Simulation summary

| Formula | Symmetry | System | Method | Remark | Result | expt. |
|---|---|---|---|---|---|---|
| RhIrMn3S8 | Cm, monoclinic | under 4 GPa pressure | CHGNet 0.3.0 (machine-learned potential) | - | volume 15.6 Å³ per atom | - |
| Ta6WMo5 | Immm | - | vdW-DF3-opt1 | - | density of states within about 0.4 eV of the Fermi level 0.746 states/eV per atom | - |
| V2C | P-3m1, trigonal | - | PET-MAD-S 1.6 (machine-learned potential) | - | elastic constant C44 63.64 GPa; Poisson's ratio (Hill average) 0.269; longitudinal speed of sound in a polycrystal 7.928 km/s; transverse speed of sound in a polycrystal 4.459 km/s; elastic Debye temperature 669.3 K | V2C (phase not stated): Debye temperature = 490 K (calorimetric, low-temperature specific heat) |
| Al7Cu2Ni3Co2 | Amm2, orthorhombic | (010) biaxial strain, ε = -3% | r²SCAN | - | lattice constant a 2.763 Å; lattice constant b 4.145 Å; lattice constant c 27.79 Å; density 6.363 g/cm³; mean distance to the nearest neighbour 2.400 Å; shortest distance from Al to its first shell of neighbours 2.363 Å | - |
| Zn2MgTe3 | P-3m1, trigonal | - | GGA-PBEsol | - | density of states within about 0.4 eV of the Fermi level 0.372 states/eV per atom | - |
| HfLi2K2S4 | C2/m, monoclinic | - | HISS | - | volume 21.3 Å³ per atom | - |
| Pb2MgZnS4 | Pmmm | - | BLYP | - | computed band gap 0.00 eV | - |
| AuHf2As4 | P-4m2, tetragonal | - | PET-MAD-S 1.6 (machine-learned potential) | without LO-TO splitting | highest zone-center phonon 239 cm⁻¹ | - |
| Zr2VAl3 | R-3m | spins ferromagnetic | r²SCAN | doubtful: it includes the strain energy of another functional's geometry | formation energy -0.48 eV per atom | - |
| WMo3Zr2O16 | P1, triclinic | (001) biaxial strain, ε = -0.5% | PET-OMAD-S (machine-learned potential) | - | volume 12.8 Å³ per atom | - |
| C22H24S2 | P-1, triclinic | under 2 GPa pressure | HSE06+D3 | - | computed band gap 3.30 eV | - |
| OF2 | P4_2/mnm, tetragonal | - | HSE06+D3(BJ) | - | computed band gap 3.22 eV | - |
| Ge5S2Se2Te | R3m | - | PET-OMat-S (machine-learned potential) | without LO-TO splitting | highest zone-center phonon 251 cm⁻¹ | - |
| BiNbTi | P4/nmm, tetragonal | - | PET-OMat-S (machine-learned potential) | - | shear modulus (Hill average) 60.27 GPa; Young's modulus (Hill average) 153.9 GPa; elastic constant C11 183.8 GPa; elastic constant C12 95.84 GPa; elastic constant C13 66.42 GPa; elastic constant C33 208.1 GPa | - |
| Au6PdHf | C2/m, monoclinic | C2/m chemical order, 83% hetero-pairs | GGA-PBEsol | - | density of states within about 0.4 eV of the Fermi level 0.450 states/eV per atom; energy relative to the C2/m order with 50% unlike pairs 24.60 meV/atom | - |
| Nb2WZr2C5 | R-3m, rhombohedral | - | r²SCAN | - | formation energy -0.70 eV per atom | - |
| Hf2SrBaO6 | R3m, rhombohedral | - | BEEF-vdW | doubtful | volume 14.6 Å³ per atom | - |
| CdZnRu2Sc8 | I4/mmm, tetragonal | - | PET-OMat-S (machine-learned potential) | without LO-TO splitting | highest zone-center phonon 273 cm⁻¹ | - |
| CoRu2Sb | Fm-3m | +3% biaxial strain in the (111) plane | rVV10 | - | magnetic moment 0.66 μB per atom | - |
| AuCuIn2Bi4 | P3m1 | - | GGA-PBEsol | - | formation energy 0.03 eV per atom | - |
| La4CoBi2 | I4/mmm | - | HSE | - | volume 31.9 Å³ per atom | - |
| MoMn4Ti | F-43m, cubic | - | PET-OMat-S (machine-learned potential) | - | volume 12.5 Å³ per atom | - |
| RhIrCr6 | Pm-3, cubic | - | GGA-PBEsol | - | formation energy 0.00 eV per atom | - |
| YPt2Ge2 | P4/nmm | - | GGA-PBEsol | - | lattice constant a 4.219 Å; lattice constant c 10.18 Å; density 11.44 g/cm³; mean distance to the nearest neighbour 2.602 Å; shortest distance from Y to its first shell of neighbours 3.201 Å; longest distance from Y to its first shell of neighbours 3.322 Å | - |